First-principles data

Q: What does DFT-r2SCAN give for an O atom (bonded to 1 In, 1 Ga and 1 Zn; to 1 In, 1 Ga and 2 Zn without the defect; 2.05 Å from the defect) at an O vacancy (charge 0; the missing O was bonded to 2 In, 1 Ga and 1 Zn; nearest metals In at 1.9 Å, Zn at 2.0 Å, Ga at 2.0 Å, In at 2.1 Å and Zn at 3.3 Å) in amorphous InGaZnO4 (remark: such values missed their lab check; a learned potential made the glass)?
A: The ¹⁷O quadrupole coupling C_Q (eQV_zz/h) is 5.05 MHz and the quadrupolar asymmetry is 0.56.